Calculated properties

r²SCAN gives CaCuBi (P63mc, #186) a calculated bandgap energy of 0.00 eV.

r²SCANh predicts that NaLiO (P4/nmm, #129) has a calculated bandgap energy of 5.11 eV.

HSE06 predicts that Tl2LaBr5 (Cmcm, #63) has a calculated bandgap energy of 3.98 eV.

HSE06 gives tin hexaselenohypodiphosphate (Sn2P2Se6) (P21/c, #14) a calculated bandgap energy of 1.89 eV. As measured, it has a band gap of 1.73 eV (single crystal).

evGW0 predicts that BaZn(CO3)2 (P63/m, #176) has a calculated bandgap energy of 7.27 eV.

r²SCAN predicts that Hf5Ga3 (P63/mcm, #193) has a calculated bandgap energy of 0.00 eV.

HSE06 predicts that K4MgTe3O12 (R-3m) has a calculated bandgap energy of 3.22 eV.

GGA-PBE predicts that Mg2Ga (P-62c, #190) has a calculated bandgap energy of 0.00 eV.

HSE06 gives Ag2BaGeS4 (I-42m, #121) a calculated bandgap energy of 1.69 eV. Experimentally, it has a band gap of 2.12 eV (tetragonal).

HSE06 gives LiInSnTe4 (I-4, #82) a calculated bandgap energy of 1.54 eV.

HSE06 predicts that PbGeF8 (R-3, #148) has a calculated bandgap energy of 4.71 eV.

r²SCAN predicts that K4CuO2I2 (Ibam, #72) has a calculated bandgap energy of 1.37 eV.